Simulation summary

formula & system & theory & remark & result \\
\hline
amorphous phase of GeO$_{2}$ & reaction Ge-O + HF → Ge-F + H-O of one molecule with one Ge-O bond, arithmetic mean across 3 typical bonds & PBE0-D3(BJ) on r²SCAN+rVV10 geometries & the same calculation in r2SCAN+rVV10 missed its lab check on reaction energies; a learned potential made the glass; at some sites the attacked bond doesn't fully break & reaction energy (from the free gas and the empty glass, negative if favourable) 0.07 eV \\
the reaction SiHN(CH3)2* → SiN(CH3)2* + H* on W(110) & - & r²SCAN+rVV10//rev-vdW-DF2 & not checked against measurements & reaction energy (each species adsorbed separately) -0.54 eV \\
*HCHO → *CH$_{2}$ + *O on Ir(111) predosed with fluorine to 13.6 atoms nm⁻² & cell cross-section 1.03 nm^2 & r²SCAN+rVV10//rev-vdW-DF2 & not checked against measurements & reaction energy (each species adsorbed separately) 1.44 eV \\
otherwise H-covered Si(001)-2×1 & reaction Ge2H5* → GeH* + GeH4(g) (elimination from an adsorbed fragment; the group's GeH3 leaves with one of its own H atoms) at the two atoms of one dimer (Si-Ge2H5 and Si-H), 2.36 nm² cell & RPBE//r²SCAN+rVV10 & not checked against measurements & reaction energy (to the separated products) 1.32 eV; reaction energy (to the adsorbed products, before desorption) 1.50 eV; desorption energy of the gaseous product -0.18 eV \\
the reaction (EtCp)* + O* → cyclo[C(CH2CH2)CHCHCHCH]* + OH* on Mo(110) & - & rev-vdW-DF2 & not checked against measurements & reaction energy (each species adsorbed separately) 0.55 eV \\
low-cristobalite SiO$_{2}$(101) with 4.9 single silanol groups per square nanometre & reaction O-Ta(NMe2)4* + H → O-Ta(NMe2)3* + HNMe2 (ligand's removal by a hydrogen atom; following O-H* + Ta(NMe2)5 → O-Ta(NMe2)4* + HNMe2; the grafted Ta is bonded to one O of the surface), periodic surface cell, 1.63 nm² & r²SCAN+rVV10 & not checked against measurements & reaction energy (from the separated reactants to the separated products, at the best site found) -0.91 eV \\
amorphous SiBCN with 8% H (modelled as Si28B24N54C8H10) & reaction Si-C + H2O → Si-OH + H-C of one molecule with one Si-C bond, at one 1.93 Å bond picked for a low transition state, with the attacked Si bonded to 3 N and 1 C, and the leaving C to 2 B and 2 Si at angles of 95°, 112° and 129° to the bond & r²SCAN+rVV10 & this method missed its lab check on reaction energies; the glass is a bond-switching model; this glass's gap and easiest reactions may be those of defects & reaction energy (from the free gas and the empty glass, negative if favourable) -1.32 eV \\
a-Ta$_{2}$O$_{5}$ with a surface OH coverage of 4.7 per nm² & reaction O-H* + MoO2Cl2 → O-MoO2Cl* + HCl at a full inhibitor layer of bis(dimethylamino)dimethylsilane (bound by SiMe2(NMe2)2 + H* → SiC4H12N* + C2H7N; 3.1 per nm²), simulation cell cross-section 1.27 nm² & rev-vdW-DF2//r²SCAN+rVV10 & not checked against measurements; one patch of a glass that a learned potential made; the slab has a lower form & reaction energy (from the separated reactants to the adsorbed products) 0.68 eV \\